Crystal & Space group & System & Functional & Remark & Result & experiment \\
\hline
orthorhombic CSe2 & Cmce & pressure: 4 GPa & TASK & - & conduction-band effective mass 0.67 m_0 & - \\
trigonal Mo3Nb4W2 & P-3m1 & biaxially strained by +0.5% in the (0001) plane & PBEsol & - & energy relative to the unstrained structure 0.645 meV per atom; average in-plane stress (tensile positive) 1.581 GPa & - \\
tetragonal CaO3Sn & P4/mbm & - & TASK & - & median optical transition energy 10.88 eV & - \\
C13H11Br2N2Sb & Cm & +2% biaxial strain in the (001) plane & LAK & doubtful & conduction-band effective mass 3.36 m_0 & - \\
rhombohedral Al4SSeTe2 & R3m & - & rVV10 & without LO-TO splitting & highest phonon wavenumber at q = 0 (without LO–TO splitting) 431 1/cm & - \\
cubic Cl6Fr2GaK & Fm-3m & - & PET-MAD-S 1.6 (machine-learned potential) & - & E_form -2.0 eV/atom & - \\
rock-salt SeSn & Fm-3m & Pmmn before relaxation & rev-vdW-DF2 & - & crystallographic density D_x 5.995 g/cc; average nearest-neighbor distance ⟨d_NN⟩ 3.014 Å; lattice parameter along the a axis 6.028 Å; minimum distance from Sn to any other atom 3.014 Å & a = 6.02 Å (cF8); SeSn (orthorhombic distorted rock salt, Pnma): density 6.18 g/cm³ (300 K) \\
AgPSe & Pnma & +1.6% biaxial strain in the (001) plane, other dimensions held & LDA & - & density of states within about 0.4 eV of the Fermi energy 0.160 states/eV per atom & - \\